Calculated properties

Crystal & Symmetry & Method & Birefringence at 285 nm & n(285 nm) & Computed offset of the absorption edge above Eg [eV] \\
\hline
AlSn₄Ta₃O₁₃ & No. 1 & an independent-particle absorption spectrum (r²SCAN, shifted to G0W0's gap) & 0.502 & 2.80 & 0.57 \\
Ba₃Si₂O₄Te₃ & No. 160 & an independent-particle absorption spectrum (r²SCAN, shifted to G0W0's gap) & 0.257 & 2.60 & 0.71 \\